Calculated properties

Q: What does PBE0-D3(BJ)//ωB97X-D3(BJ) give for vapor-phase SiHCl insertion into a bond of GaF3 producing Ga(SiHClF)F2?
A: The enthalpy of reaction at 298 K is -287.4 kJ mol⁻¹.

Q: What does ωB97M-V//ωB97X-D3(BJ) give for the gas-phase reaction Mo(MeCp)(CO)(NO) + SiH(OSiH3)3 → MoH(Si(OSiH3)3)(MeCp)(CO)(NO) (second reactant: a molecular model of a hydride; surface modeled: silica) (remark: not checked against measurements; the bond is only partly broken in the product)?
A: The enthalpy of reaction at 298 K is -169.0 kJ mol⁻¹, the ΔG_rxn (100 °C, 1 bar) is -91.2 kJ mol⁻¹, the ΔG_rxn (200 °C, 1 bar) is -69.8 kJ mol⁻¹, the ΔG_rxn (300 °C, 1 bar) is -48.4 kJ mol⁻¹ and the ΔG_rxn (400 °C, 1 bar) is -27.2 kJ mol⁻¹.

Q: What does ωB97M-V//ωB97X-D3(BJ) give for the gas-phase oxidative addition Rh(Me-amd)(CO)2 + HBr → RhH(Me-amd)Br(CO)2 (Me-amd: N,N'-dimethylacetamidinate) (remark: this method missed its lab check on transition metals' reaction enthalpies; the path may end in a higher isomer of the product)?
A: The enthalpy of reaction at 298 K is -48.0 kJ mol⁻¹, the ΔG_rxn (100 °C, 1 bar) is 11.8 kJ mol⁻¹, the ΔG_rxn (200 °C, 1 bar) is 28.0 kJ mol⁻¹, the ΔG_rxn (300 °C, 1 bar) is 44.1 kJ mol⁻¹ and the ΔG_rxn (400 °C, 1 bar) is 60.1 kJ mol⁻¹.

Task: estimate the PW6B95-D3(BJ)//ωB97X-D3(BJ) result for the silylation channel of the gas-phase Ta(CH3)3Cl2 + Si2H6 reaction leading to Ta(SiH3)(CH3)2Cl2 + SiH3CH3 (remark: not checked against measurements).
Answer: enthalpy of reaction at 298 K -4.8 kJ mol⁻¹

Q: What does PW6B95-D3(BJ)//ωB97X-D3(BJ) give for the gas-phase oxidative addition NbHCp2 + NH3 → NbH2(NH2)Cp2 (remark: the same calculation in ωB97M-V missed its lab check on transition metals' reaction enthalpies)?
A: The enthalpy of reaction at 298 K is -40.9 kJ mol⁻¹.

Task: estimate the r²SCAN-D4//ωB97X-D3(BJ) result for the gas-phase protolysis NbI5 + (CH3)2NNH2 → Nb(CH3N(CH3)NH)I4 + HI (remark: the same calculation in ωB97M-V missed its lab check on transition metals' reaction enthalpies).
Answer: enthalpy of reaction at 298 K -33.3 kJ mol⁻¹

Q: What does PBE0-D3(BJ)//ωB97X-D3(BJ) give for the gas-phase protolysis VCl4 + HN(CH3)2 → V(N(CH3)2)Cl3 + HCl (remark: the same calculation in ωB97M-V missed its lab check on transition metals' reaction enthalpies)?
A: The enthalpy of reaction at 298 K is -16.1 kJ mol⁻¹.

Q: What does CCSD(T)//ωB97X-D3(BJ) give for the gas-phase proton-transfer reaction BBr3 + (CH3)3CNH2 → BBr2NHC(CH3)3 + HBr?
A: The enthalpy of reaction at 298 K is -70.5 kJ mol⁻¹.

Q: What does PW6B95-D3(BJ)//ωB97X-D3(BJ) give for the gas-phase ligand exchange Ir(Me-amd)(CO)2 + AlCl3 → IrCl(CO)2 + Al(Me-amd)Cl2 (Me-amd: N,N'-dimethylacetamidinate) (remark: not checked against measurements)?
A: The enthalpy of reaction at 298 K is -7.0 kJ mol⁻¹.

Task: estimate the PBE0-D3(BJ)//ωB97X-D3(BJ) result for the gas-phase oxidative addition Ru(cod)(CO)2 + CH3OH → RuH(CH3O)(cod)(CO)2 (cod: 1,5-cyclooctadiene) (remark: the same calculation in ωB97M-V missed its lab check on transition metals' reaction enthalpies).
Answer: enthalpy of reaction at 298 K -19.5 kJ mol⁻¹

Q: What does PW6B95-D3(BJ)//ωB97X-D3(BJ) give for the formation of MoO(OH)BrCl2 from MoO2Cl2 and HBr via gas-phase addition (remark: not checked against measurements)?
A: The enthalpy of reaction at 298 K is -1.6 kJ mol⁻¹.

Q: What does CCSD(T)//ωB97X-D3(BJ) give for vapor-phase SiCl2 insertion into a bond of NiCl2 producing Ni(SiCl3)Cl (remark: the same calculation in ωB97M-V missed its lab check on transition metals' reaction enthalpies; a large T1 diagnostic; an atom bridges the metal and another atom in the product)?
A: The enthalpy of reaction at 298 K is -172.0 kJ mol⁻¹.